Simulation summary

InAl4GaTe3Se3 in Cm; MS1 (remark: doubtful: it includes the strain energy of another functional's geometry); mixing enthalpy with respect to Cm InGa₅Te₃Se₃ and Cm InAl₅Te₃Se₃ -2.026 meV/atom